Simulation summary

At the PBEsol level, a neutral In vacancy (V_In) (10-fold site) in ordered In0.5Ga0.5Sb [Cm, No. 8] (32-site supercell) shows an average nearest-neighbor outward relaxation at the defect site of -0.107 Å and a max. displacement of host atoms of 0.368 Å. At the PBE level, a neutral As-on-In antisite in zinc-blende InAs [F-43m] (32-atom cell) shows an average nearest-neighbor outward relaxation at the defect site of -0.030 Å and a max. displacement of host atoms of 0.030 Å. According to PBEsol, a neutral As vacancy (V_As) (next to 4 In) in InGaNAs [P3m1, No. 156] (32-site supercell) has an average nearest-neighbor outward relaxation at the defect site of -0.248 Å and a max. displacement of host atoms of 0.349 Å. At the PBE level, a neutral Ga vacancy (V_Ga) in ordered TiGa0.5Al0.5 [Pmmm, No. 47] (32-site supercell) shows an average nearest-neighbor outward relaxation at the defect site of -0.004 Å and a max. displacement of host atoms of 0.041 Å. According to r²SCAN+D3(BJ), a neutral Hf vacancy (V_Hf) in HfTaSe4 [P-3m1, No. 164] (24-site supercell) has an average nearest-neighbor outward relaxation at the defect site of 0.002 Å and a max. displacement of host atoms of 0.024 Å. At the PBEsol level, neutral antisite Ti on the vanadium sublattice (Ti_V) (site 1 of 2) in ordered Hf0.5Ti0.5VO4 [Cmm2, No. 35] (24-site supercell) shows an average nearest-neighbor outward relaxation at the defect site of 0.028 Å and a max. displacement of host atoms of 0.045 Å. According to r²SCAN, neutral antisite P on the Nb sublattice (P_Nb) (site 7 of 8) in ordered NbAs0.375P0.625 [Cm, No. 8] (32-site supercell) has an average nearest-neighbor outward relaxation at the defect site of 0.026 Å and a max. displacement of host atoms of 0.121 Å. According to PBE, a neutral Al vacancy (V_Al) (site 1 of 3) in ordered In0.4Al0.6Sb0.2As0.8 [P1, No. 1] (30-site supercell) has an average nearest-neighbor outward relaxation at the defect site of -0.493 Å and a max. displacement of host atoms of 2.186 Å. According to PBE+D3(BJ), a neutral Cu-on-Sn antisite in SnCuO2 [P4mm] (32-atom cell) has an average nearest-neighbor outward relaxation at the defect site of -0.045 Å and a max. displacement of host atoms of 0.110 Å. According to r²SCAN+D3(BJ), a neutral Te-on-Sn antisite (next to 6 S) in Sn2S3Te [P3m1] (24-atom cell) has an average nearest-neighbor outward relaxation at the defect site of 0.078 Å and a max. displacement of host atoms of 0.078 Å. At the r²SCAN level, a neutral In vacancy in AlInN2 [R3m] (28-atom cell) shows an average nearest-neighbor outward relaxation at the defect site of 0.035 Å and a max. displacement of host atoms of 0.196 Å. At the r²SCAN level, a neutral Si vacancy (V_Si) (site 2 of 5) in ordered TiSi0.875Ge0.125 [P2/m, No. 10] (32-site supercell) shows an average nearest-neighbor outward relaxation at the defect site of -0.025 Å and a max. displacement of host atoms of 0.157 Å. According to PBEsol, a neutral Zn vacancy (V_Zn) in Mg2CdZn3O6 [R3, No. 146] (24-site supercell) has an average nearest-neighbor outward relaxation at the defect site of 0.474 Å and a max. displacement of host atoms of 0.774 Å. At the PBE level, a neutral C vacancy (V_C) (6-fold site) in Ga4C3 [R-3m, No. 166] (28-site supercell) shows an average nearest-neighbor outward relaxation at the defect site of -0.046 Å and a max. displacement of host atoms of 0.064 Å. According to PBEsol, a neutral Ti vacancy (V_Ti) in ordered Hf0.5Ti0.5Ga2 [I-4m2, No. 119] (24-site supercell) has an average nearest-neighbor outward relaxation at the defect site of -0.053 Å and a max. displacement of host atoms of 0.119 Å. According to r²SCAN, a neutral Hf-on-Ti antisite (next to 3 N and 3 O) in Hf3Ti3N4O6 [Amm2] (48-atom cell) has an average nearest-neighbor outward relaxation at the defect site of 0.069 Å and a max. displacement of host atoms of 0.114 Å. At the PBEsol level, a neutral Co vacancy (V_Co) in Co2ZrSi2 [I4/mmm, No. 139] (25-site supercell) shows an average nearest-neighbor outward relaxation at the defect site of -0.251 Å and a max. displacement of host atoms of 0.253 Å. At the PBE level, a neutral Al vacancy (site 2 of 2) in GaAl2N3 [P63mc] (48-atom cell) shows an average nearest-neighbor outward relaxation at the defect site of 0.231 Å and a max. displacement of host atoms of 0.256 Å. At the PBEsol level, a neutral Al-on-Pt antisite in Mo6PtAl [Pm-3] (32-atom cell) shows an average nearest-neighbor outward relaxation at the defect site of -0.007 Å and a max. displacement of host atoms of 0.008 Å. According to r²SCAN, a neutral O vacancy (V_O) (site 1 of 4) in ordered Sn0.5Ge0.25Si0.25O2 [C2, No. 5] (24-site supercell) has an average nearest-neighbor outward relaxation at the defect site of -0.059 Å and a max. displacement of host atoms of 0.444 Å. At the PBEsol level, a neutral W vacancy (V_W) in HfWO4 [P4/mmm, No. 123] (24-site supercell) shows an average nearest-neighbor outward relaxation at the defect site of 0.272 Å and a max. displacement of host atoms of 0.275 Å. According to PBE, a neutral O vacancy (site 3 of 3) in Sn3GeO8 [Cmmm] (24-atom cell) has an average nearest-neighbor outward relaxation at the defect site of -0.055 Å and a max. displacement of host atoms of 0.168 Å. At the PBEsol level, a neutral In vacancy (V_In) (site 6 of 6) in In6AlP2As5 [P1, No. 1] (28-site supercell) shows an average nearest-neighbor outward relaxation at the defect site of -0.388 Å and a max. displacement of host atoms of 0.490 Å. At the PBE level, a neutral Pt vacancy (Vac_Pt) in V6PtSi [Pm-3, No. 200] (32-site supercell) shows an average nearest-neighbor outward relaxation at the defect site of -0.048 Å and a max. displacement of host atoms of 0.056 Å. According to PBEsol, neutral antisite P on the Al sublattice (P_Al) (site 2 of 6) in Al6P4AsSb [Cm, No. 8] (36-site supercell) has an average nearest-neighbor outward relaxation at the defect site of 0.032 Å and a max. displacement of host atoms of 0.203 Å. According to PBEsol, neutral antisite N on the C sublattice (N_C) in Ta4CN [P-3m1, No. 164] (24-site supercell) has an average nearest-neighbor outward relaxation at the defect site of -0.001 Å and a max. displacement of host atoms of 0.006 Å. According to PBEsol, a neutral Si-on-Pt antisite (site 1 of 2) in LaYPt4Si4 [Cmmm] (30-atom cell) has an average nearest-neighbor outward relaxation at the defect site of -0.044 Å and a max. displacement of host atoms of 0.062 Å. According to PBEsol, a neutral Ti vacancy (V_Ti) in titanium nitride [P6_3/mmc, No. 194] (48-site supercell) has an average nearest-neighbor outward relaxation at the defect site of 0.064 Å and a max. displacement of host atoms of 0.065 Å. According to r²SCAN, a neutral Ta vacancy (V_Ta) in TiTaSi4 [F222, No. 22] (48-site supercell) has an average nearest-neighbor outward relaxation at the defect site of -0.085 Å and a max. displacement of host atoms of 0.208 Å. At the PBE level, a neutral Cu-on-Zn antisite in Be4CuZn [F-43m] (48-atom cell) shows an average nearest-neighbor outward relaxation at the defect site of -0.021 Å and a max. displacement of host atoms of 0.027 Å. At the PBEsol level, a neutral Ag vacancy (V_Ag) in SrAgNiAs2 [I-4m2, No. 119] (+2% biaxial strain in the (001) plane, 25-atom supercell) shows an average nearest-neighbor outward relaxation at the defect site of -0.337 Å and a max. displacement of host atoms of 0.337 Å. At the PBE level, a neutral Si vacancy (site 1 of 2) in Cs3La3Si2I4 [Cc] (24-atom cell) shows an average nearest-neighbor outward relaxation at the defect site of 0.201 Å and a max. displacement of host atoms of 0.553 Å.